DFT results

At the r2SCAN level, GaAl3O6 in R3 (+1.5% biaxial strain in the (0001) plane) shows an energy relative to the unstrained cell of 6.940 meV/atom and a mean in-plane stress, positive in tension of 8.275 GPa.
At the PBEsol+D3(BJ) level, Ga2AlAs3 in #44 (uniaxially strained by +1.6% along [010], zero transverse strain) shows an energy relative to the unstrained cell of 2.437 meV/atom and a uniaxial stress, positive in tension of 2.174 GPa.
At the PET-MAD-S 1.6 (machine-learned potential) level, AuAgPb3 in #5 (uniaxial strain ∥ [001]: -4.5%) shows an energy relative to the unstrained cell of 3.249 meV/atom and a uniaxial stress, positive in tension of -0.938 GPa.
According to PET-MAD-S 1.6 (machine-learned potential), TaTi4C5 in R-3m (-1.5% biaxial strain in the (0001) plane) has an energy relative to the unstrained cell of 7.629 meV/atom and a mean in-plane stress, positive in tension of -7.975 GPa.
According to PET-OMat-S (machine-learned potential), Mn6PtNiN2 in P4/mmm (-2.4% biaxial strain in the (001) plane) has an energy relative to the unstrained cell of 8.909 meV/atom and a mean in-plane stress, positive in tension of -5.015 GPa.
At the rev-vdW-DF2 level, α-SnO in P4/nmm (+3% biaxial strain in the (001) plane) (remark: doubtful) shows an energy relative to the unstrained cell of 14.83 meV/atom.
At the MACE-MPA-0 (machine-learned potential) level, GaTa in #65 (uniaxial strain ∥ [010]: +1.5%) shows an energy relative to the unstrained cell of 0.576 meV/atom and a uniaxial stress, positive in tension of 0.800 GPa.
At the PBEsol level, ZnIn5 in #155 (-0.5% (0001) biaxial strain) (remark: doubtful) shows an energy relative to the unstrained cell of 0.308 meV/atom.
At the SevenNet-l3i5 (machine-learned potential) level, V2AlC MAX phase in #194 (uniaxial strain ∥ [11-20]: +1.2%) shows an energy relative to the unstrained cell of 0.875 meV/atom and a uniaxial stress, positive in tension of 1.934 GPa.
At the MACE-MPA-0+D3(BJ) (machine-learned potential) level, SiCl3 in #12 (+2.25% shear deformation between [010] and [100]) shows an energy relative to the unstrained cell of 0.235 meV/atom and a shear stress of 0.105 GPa.
At the PET-OMat-S (machine-learned potential) level, rhombohedral Bi in #166 (+3% shear deformation between [0001] and [11-20]) shows an energy relative to the unstrained cell of 0.847 meV/atom and a shear stress of 0.223 GPa.
According to r2SCAN+D3(BJ), P4S5 in #11 (+1.8% shear deformation between [100] and [010]) has an energy relative to the unstrained cell of 0.242 meV/atom and a shear stress of 0.190 GPa.
At the rev-vdW-DF2 level, ordered KTa0.5Nb0.5O3 in #160 (-2.25% (0001) biaxial strain) shows an energy relative to the unstrained cell of 14.22 meV/atom and a mean in-plane stress, positive in tension of -7.716 GPa.
According to PET-OMAD-S (machine-learned potential), Ti2TaRu3 in #65 (+2.25% shear deformation between [001] and [100]) has an energy relative to the unstrained cell of 2.164 meV/atom and a shear stress of 2.081 GPa.
According to PBE+D3(BJ), γ-InSe in R3m (+0.75% uniaxial strain along [11-20]) has an energy relative to the unstrained cell of 0.269 meV/atom and a uniaxial stress, positive in tension of 0.389 GPa.
According to MACE-MPA-0 (machine-learned potential), LiFeO2 in #186 (+0.75% (0001) biaxial strain) (remark: not the ground state) has an energy relative to the unstrained cell of 1.227 meV/atom and a mean in-plane stress, positive in tension of 2.646 GPa.